DFT results

Our DFT code (LDA) predicts that ⅓ CF3 + ⅓ H + ⅓ N on diamond (111) at −2.5% strain (remark: counted from the hydrogen-terminated face) has an added surface stress of 2.55 N/m. DFT-PBEsol gives Ge(111) terminated with 2/3 Cl and 1/3 H under +1% strain (remark: counted from the hydrogen-terminated face) an added surface stress of -0.291 N/m. Our DFT code (LDA) gives Si-face 3C-SiC(111) terminated with 2/3 H and 1/3 NH2 (remark: counted from the hydrogen-terminated face) an added surface stress of 0.000492 N/m. VASP (PBE) predicts that (I + H)/Si(111) at coverages θ_I = 2/3 and θ_H = 1/3 (remark: counted from the hydrogen-terminated face) has an added surface stress of -0.751 N/m. VASP (PBE) predicts that ⅔ CN + ⅓ CH3 on the Si face of 3C-SiC(111) at −2.5% strain (remark: counted from the hydrogen-terminated face) has an added surface stress of -5.54 N/m. DFT-PBEsol gives ⅔ CH3 + ⅓ SiH3 on Ge(111) at −1% strain (remark: counted from the hydrogen-terminated face) an added surface stress of -0.313 N/m. DFT-PBEsol predicts that the silicon face of cubic (3C) SiC(111) strained by −2% with hydrogen on two thirds of the sites and CCH on the rest (remark: counted from the hydrogen-terminated face) has an added surface stress of -0.243 N/m. VASP (PBE) predicts that Si-face 3C-SiC(111) terminated with 2/3 ML NC and 1/3 ML CF3 under +2.5% strain (remark: counted from the hydrogen-terminated face) has an added surface stress of -8.81 N/m. DFT-PBEsol predicts that C-face 3C-SiC(111) terminated with ⅔ ML CN and ⅓ ML SiH3 (remark: counted from the hydrogen-terminated face) has an added surface stress of -5.10 N/m. Our DFT code (LDA) predicts that F/CN-modified Si(111) (θ_F = 2/3, θ_CN = 1/3) (remark: counted from the hydrogen-terminated face) has an added surface stress of -0.311 N/m. DFT-PBEsol gives CN-terminated Si-face 3C-SiC(111) under +1% strain (remark: counted from the hydrogen-terminated face) an added surface stress of -2.32 N/m. DFT-PBEsol gives ⅔ H + ⅓ Cl on the C face of 3C-SiC(111) at −0.5% strain (remark: counted from the hydrogen-terminated face) an added surface stress of 0.0570 N/m.